According to WC, hexagonal Li₃Lu₃Zn₂Ag in P-62m (remark: doubtful: it includes the strain energy of another functional's geometry) has an energy relative to the composition-weighted average of LiLuZn and LiLuAg in their P-62m forms of 0.318 meV/atom.